1. single oxygen vacancy with 2 extra H near the amorphous HfO2/amorphous SiO2 heterointerface (model 2), 1.0 Å into the amorphous HfO2 from interface 1: HISS (remark: one site in one model; a lower structure may be missing; not checked against measurements) binding energy (positive if bound) relative to 2 free H atoms (charge +2 before and after) 5.04 eV
2. thermal ALD of RuAl on Al/Ru-terminated RuAl(110) from [RuCl2(CO)3]2, then Al(CH3CH(CH2)CH3)3, doses: 10 Pa for 2 s then 100 Pa for 10 s, with 5 s purges: a mean-field microkinetic model on rev-vdW-DF2 (worse than guessing on published processes) (remark: this model missed its lab check; growth from the precursor alone may be false; the model has no sink for the precursor's carbon, so any that stays limits growth; unlimited, CVD-like growth from an endless supply of gas, off the film's composition, with solid C favoured; the amount may depend on the film's assumed reach) net Al growth per cycle (200 °C) 55 atoms/nm², net Ru growth per cycle (200 °C) 32 atoms/nm², net Al growth per cycle (400 °C) 56 atoms/nm², net Ru growth per cycle (400 °C) 31 atoms/nm²